Task: estimate the HSE06 on r2SCAN+rVV10 geometries result for monoclinic (P21/c) HfO2 with Si on 6.25% of the cation sites (stress-free, one quasi-random Hf30Si2O64 cell) (remark: not checked against measurements).
Answer: total energy difference with respect to the polar Pca2_1 polymorph -67.7 meV per formula unit

Q: What does rev-vdW-DF2//r2SCAN+rVV10 give for the reaction HfCp(NMe2)3 → C11H22HfN3* + H* (by C-H scission; HfCp(NMe2)3 = (cyclopentadienyl)tris(dimethylamido)hafnium) at a full inhibitor layer of pivalic acid (bound by tBuCOOH → C5H9O2* + ½ H2; 3.4 per nm²) on bare (111) face of copper (1.48 nm² cell) (remark: not checked against measurements; an unconfirmed saddle; the inhibitors move aside, over an unknown barrier)?
A: The apparent activation energy relative to the separated reactants is 1.25 eV, the E_a from the adsorbed state is 1.82 eV and the change in transition-state energy on inhibition, inhibited minus uninhibited, most favourable site on each surface is 1.59 eV.

Q: What does BEEF-vdW on rev-vdW-DF2 geometries give for an ordered monolayer of the carboxylic acid C13H26O2 (R-COOH → RCOO* + ½ H2, R = dodecyl) on Ru(0001) (clean surface) (3.97 molecules per nm², 1 per cell) (remark: not checked against measurements)?
A: The per-molecule reaction energy ΔE_r (from the uncoated surface and gaseous reactant, ΔE_r < 0 favorable) is -1.81 eV and the bare-substrate work function is 5.23 eV.

Task: estimate the PBEsol ΔSCF on r2SCAN+rVV10 geometries result for an F atom (in C2F3O2; bonded to C; one of 3 alike) of the adsorbed product of the step OH* + CF3COOH → O2CCF3* + H2O on OH-terminated amorphous SiO2 (4.1 OH nm⁻²) (coverage 0.69 per nm²) (remark: not checked against measurements; one small patch, and a learned potential made the glass; the surface is metastable, as it has a lower form; the product may have lower forms).
Answer: chemical shift ΔE_b of the fluorine 1s binding energy relative to fluorine bonded to carbon in CF3COOH vapour -0.60 eV

Q: What does scalar-relativistic r2SCAN give for a free pair of neutral selenium and tellurium atoms (lowest electronic state found)?
A: The highest occupied molecular orbital energy at a separation of 0.7 Å is -3.19 eV, the highest occupied molecular orbital energy at a separation of 0.8 Å is -3.24 eV, the highest occupied molecular orbital energy at a separation of 0.9 Å is -3.28 eV, the highest occupied molecular orbital energy at a separation of 1 Å is -3.42 eV, the highest occupied molecular orbital energy at a separation of 1.1 Å is -3.57 eV and the highest occupied molecular orbital energy at a separation of 1.2 Å is -3.71 eV.

Task: estimate the HSE06 result for the Va(O)-N(O) associate in monoclinic gallia (in its lowest form at each charge) (remark: its two charges lie on unlike sites or axes; not checked against measurements).
Answer: double donor level (+2/+1) above E_v 1.44 eV, pressure coefficient of the energy separation from the VBM up to the (+2/+1) level 2 meV/GPa and d(E_C − E_T)/dp, +2/+1 level 44 meV/GPa

Q: What does r2SCAN with semicore states give for an O atom (bonded to 2 In and 2 Ga at 1.96 to 2.34 Å) in InGaZnO4 with an amorphous structure (defect-free, quenched sample 5) (remark: such values missed their lab check; a learned potential made the glass)?
A: The ¹⁷O QCC (C_Q) is 2.72 MHz.

Task: estimate the PBE0-D3(BJ)//ωB97X-D3(BJ) result for the gas-phase dissociative electron attachment e⁻ + SeBr3 → SeBr2 + Br⁻ (remark: not checked against measurements).
Answer: E_th (thermochemical, 0 K) -2.33 eV